DFT results

Compound  Space group  Case  Theory  Result
Co2Pt2PdMn2Ni  No. 12  -  GGA-PBEsol  density of states within about 0.2 eV of the Fermi level 1.173 states/eV per atom; spin polarisation near the Fermi level -15.26 %; shear modulus (Hill average) 104.5 GPa; Young's modulus (Hill average) 266.1 GPa; largest spin moment on one atom 3.214 μB; Poisson's ratio (Hill average) 0.273
AuBiO2  No. 194  -  HSE  theoretical band gap 1.48 eV
Fe2Co3Cu3  No. 115  -  PET-OMat-S (machine-learned potential)  lowest optical phonon at the zone centre (negative if imaginary) 138.8 cm⁻¹
La2PdCuGe2  No. 187  fixed La2NiCuGe2 cell  GGA-PBEsol  mean distance to the nearest neighbour 2.664 Å; mean distance from the Pd site to its 3 nearest neighbours 2.402 Å